We ran r2SCAN on the 119Sn Mössbauer effect in SnPt3Sr2 in R-3m and found that its isomer shift at Sn nuclei (CaSnO3 or SnO2 standard) is 1.58 mm/s, its Sn quadrupole splitting is -0.25 mm/s, its Sn-site Vzz is 3.00 ×10²¹ V/m² and its electric field gradient asymmetry η at the tin nucleus is 0.00.